## Ir<sub>2</sub>YO<sub>6</sub> in P-31m
r²SCAN results
magnetization M: 0.3 μB/atom

## W6CoNi3Al6 in P-6
SevenNet-0 (machine-learned potential) results
cell volume per atom: 15 A^3/atom

## V<sub>3</sub>B<sub>2</sub> in P4/mbm
HISS results
density of states within about 0.4 eV of the Fermi energy: 0.226 states/eV per atom

## Zn4Ga5Al2 in C2/m, (001) surface, 12.1 Å film
r²SCAN results
density of states within about 0.2 eV of the Fermi energy: 0.348 states/eV per atom

## Ba<sub>2</sub>ZrMnO<sub>6</sub> in Fm-3m
HSE results
remark: not the ground state
B<sub>0</sub>: 175 GPa

## Cs<sub>2</sub>CuAuBr<sub>6</sub>(100) in I4/mmm, 7.5-Å-thick slab
HSE results
calculated direct gap E<sub>g</sub>,dir: 2.024 eV

## LaTlSeTe(11-20) in R3m, 4.5-Å-thick slab
r²SCAN results
E<sub>surf</sub>: 0.4 J/m2

## SrSn<sub>2</sub>Se<sub>3</sub>(10-10) in P-3m1, 7.4-Å-thick slab
HSEsol results
calculated electronic band gap: 0.8 eV

## CsAsH(010) in C2/m, 14.1-Å-thick slab
HSE results
electron affinity: 2.1 eV

## Ge<sub>4</sub>SeTe<sub>3</sub>(110) in P2/c, 10.4-Å-thick slab
optB86b-vdW results
remark: doubtful: the cells may differ in a second way, such as a distortion that only some of them made, so their differences needn't come from the stated change
valence band maximum below the vacuum level: 4.6 eV

## Ba<sub>2</sub>ZnO<sub>3</sub> in C2/c, carbon incorporated on the oxygen sublattice (site 1 of 4), 1 of 12 replaced
r²SCAN results
ΔE<sub>sub</sub>: 7.2 eV

## BaLaS<sub>2</sub>F(100) in P4/nmm, 4.2-Å-thick slab
HSEsol results
calculated direct gap E<sub>g</sub>,dir: 3.220 eV